Within PBEsol on HSE06 geometries, a Si vacancy with added 3 H (charge 0; spin moment 1 μB; 3.3 Å into the Si from the interface; nearest its centre are H at 1.1 Å, H at 1.2 Å and H at 1.2 Å) in a stack of SiO₂/Si(001) (model 3) (remark: atoms' shifts narrowly missed their lab check; one small model of the interface) is found to have a change in Si 2p binding energy on introducing the defect (initial-state model, 3-atom average at 3.9 Å from the defect centre) of -0.05 eV, a defect-induced initial-state Si 2p binding-energy shift for one atom 4.0 Å from the defect center (lower-valued of 2 site types at that distance) of -0.06 eV, a change in Si 2p binding energy on introducing the defect (initial-state model, single atom, higher in value of 2 kinds of site 4.0 Å from the defect centre) of 0.02 eV, a change in initial-state O 1s binding energy caused by the defect at one atom 4.1 Å from its centre of -0.01 eV, a change in Si 2p binding energy on introducing the defect (initial-state model, 3-atom average at 4.1 Å from the defect centre) of -0.09 eV and a change in initial-state Si 2p binding energy caused by the defect at one atom 4.2 Å from its centre of -0.14 eV. A Ge vacancy (charge 0; 2.1 Å into the Si0.75Ge0.25 from the interface; nearest its centre are Si at 0.8 Å, Si at 2.1 Å and O at 2.2 Å) in a stack of SiO2 on Si0.75Ge0.25(001) strained to Si was studied in PBEsol on HSE06 geometries (remark: atoms' shifts narrowly missed their lab check; one small model of the interface; the alloy is an ordered stand-in), where its change in initial-state Si 2p binding energy caused by the defect at one atom 3.3 Å from its centre equals 0.10 eV, its defect-induced Si 2p core-level binding energy shift (initial-state approximation, single atom at 3.7 Å from the defect centre, 3rd highest in value of 3 groups there) equals -0.06 eV, its defect-induced Si 2p BE shift without final-state effects (one atom 3.7 Å from the defect center, 2nd highest signed value of the 3 site types there) equals 0.04 eV, its initial-state Si 2p core-electron binding energy shift (ΔCEBE) induced by the defect on one atom lying 3.7 Å from its centre, the highest in value of 3 classes at that radius equals 0.32 eV, its change in initial-state Si 2p binding energy caused by the defect at one atom 3.8 Å from its centre equals 0.56 eV and its defect-induced initial-state Si 2p binding-energy shift for one atom 3.9 Å from the defect center (lower-valued of 2 site types at that distance) equals -0.27 eV. Within PBEsol on HSE06 geometries, interstitial H (charge -1; 7.4 Å into the Si from the interface; nearest its centre are H at 0.0 Å, Si at 1.7 Å and Si at 2.3 Å) in a stack of Si4O5N2 on Si(001) (remark: atoms' shifts narrowly missed their lab check; one small model of the interface) is found to have a change in initial-state Si 2p binding energy caused by the defect at one atom 1.7 Å from its centre of -0.43 eV, a change in initial-state Si 2p binding energy caused by the defect at one atom 2.3 Å from its centre of -0.34 eV, a change in initial-state Si 2p binding energy caused by the defect at one atom 2.5 Å from its centre of -0.33 eV, a defect-induced initial-state Si 2p binding-energy shift for one atom 2.6 Å from the defect center (lower-valued of 2 site types at that distance) of -0.51 eV, a change in Si 2p binding energy on introducing the defect (initial-state model, single atom, higher in value of 2 kinds of site 2.6 Å from the defect centre) of -0.33 eV and a change in Si 2p binding energy on introducing the defect (initial-state model, 2-atom average at 2.7 Å from the defect centre) of -0.47 eV. A Si dangling bond (backed by two Si and one O) with added NH2 (charge 0; 0.2 Å into the amorphous SiO2 from the Si/SiO2 interface at the channel's upper face; nearest its centre are N at 0.2 Å, H at 1.1 Å and H at 1.1 Å) in a stack of HfO₂/SiO₂ (IL)/Si(001) was studied in PBEsol on HSE06 geometries (remark: atoms' shifts narrowly missed their lab check; one small model of the interface), where its change in initial-state Si 2p binding energy caused by the defect at one atom 1.5 Å from its centre equals 0.08 eV, its change in initial-state O 1s binding energy caused by the defect at one atom 2.8 Å from its centre equals -0.07 eV, its defect-induced initial-state O 1s binding-energy shift for one atom 2.9 Å from the defect center (lower-valued of 2 site types at that distance) equals 0.00 eV, its change in O 1s binding energy on introducing the defect (initial-state model, single atom, higher in value of 2 kinds of site 2.9 Å from the defect centre) equals 0.08 eV, its change in initial-state Si 2p binding energy caused by the defect at one atom 3.0 Å from its centre equals -0.12 eV and its change in initial-state O 1s binding energy caused by the defect at one atom 3.1 Å from its centre equals 0.12 eV. A regular C-C bond with added NH (charge 0; 0.1 Å into the 4H-SiC from the interface at the Si face (0001) of 4H-SiC; nearest its centre are N at 0.9 Å, C at 0.9 Å and H at 1.2 Å) in a stack of polar-face SiO₂/4H-SiC interface model 4 was studied in PBEsol on HSE06 geometries (remark: atoms' shifts narrowly missed their lab check; one small model of the interface; a bond of the stack has broken; the named bond stays whole, and another breaks), where its change in initial-state Si 2p binding energy caused by the defect at one atom 4.0 Å from its centre equals 0.07 eV and its change in initial-state Si 2p binding energy caused by the defect at one atom 4.2 Å from its centre equals 0.06 eV. A Si dangling bond (backed by three Si) (charge 0; spin moment 1 μB; 0.5 Å into the Si from the Si/SiO2 interface at the channel's upper face; nearest its centre are Si at 0.0 Å, Si at 2.4 Å and Si at 2.4 Å) in a stack of Al₂O₃/SiO₂ (IL)/Si(001) was studied in PBEsol on HSE06 geometries (remark: atoms' shifts narrowly missed their lab check; one small model of the interface), where its change in initial-state Si 2p binding energy caused by the defect at one atom 0.0 Å from its centre equals 0.18 eV, its change in Si 2p binding energy on introducing the defect (initial-state model, 3-atom average at 2.4 Å from the defect centre) equals 0.03 eV, its change in initial-state Si 2p binding energy caused by the defect at one atom 3.4 Å from its centre equals 0.04 eV, its change in initial-state Si 2p binding energy caused by the defect at one atom 3.5 Å from its centre equals 0.03 eV, its change in initial-state O 1s binding energy caused by the defect at one atom 3.6 Å from its centre equals 0.00 eV and its change in initial-state Si 2p binding energy caused by the defect at one atom 3.7 Å from its centre equals 0.01 eV. Within PBEsol on HSE06 geometries, an O vacancy (charge 0; 4.3 Å into the amorphous SiO2 from the interface; nearest its centre are Si at 1.2 Å, Si at 1.3 Å and O at 2.2 Å) in a stack of SiO2 on GaN(1-100) (remark: atoms' shifts narrowly missed their lab check; one small model of the interface) is found to have a change in initial-state Si 2p binding energy caused by the defect at one atom 1.2 Å from its centre of -0.22 eV, a change in initial-state Si 2p binding energy caused by the defect at one atom 1.3 Å from its centre of -0.26 eV, a change in O 1s binding energy on introducing the defect (initial-state model, 2-atom average at 2.2 Å from the defect centre) of -0.01 eV, an initial-state contribution to the defect-induced O 1s binding-energy shift ΔE_B, averaged over 2 atoms 2.4 Å from the defect center (algebraically lower of 2 distinct shifts at that distance) of -0.04 eV, a change in O 1s binding energy on introducing the defect (initial-state model, single atom, higher in value of 2 kinds of site 2.4 Å from the defect centre) of 0.04 eV and a change in initial-state O 1s binding energy caused by the defect at one atom 2.6 Å from its centre of -0.11 eV. An O vacancy (charge +1; spin moment 1 μB; 0.8 Å into the monoclinic HfO2 from the interface; nearest its centre are Hf at 1.9 Å, Hf at 2.2 Å and O at 2.4 Å) in a stack of m-HfO₂(001) on a-SiO₂ was studied in PBEsol on HSE06 geometries (remark: atoms' shifts narrowly missed their lab check; one small model of the interface), where its change in initial-state Si 2p binding energy caused by the defect at one atom 3.7 Å from its centre equals 0.32 eV, its change in initial-state O 1s binding energy caused by the defect at one atom 3.8 Å from its centre equals 0.24 eV and its change in initial-state Hf 4f binding energy caused by the defect at one atom 3.8 Å from its centre equals 0.30 eV.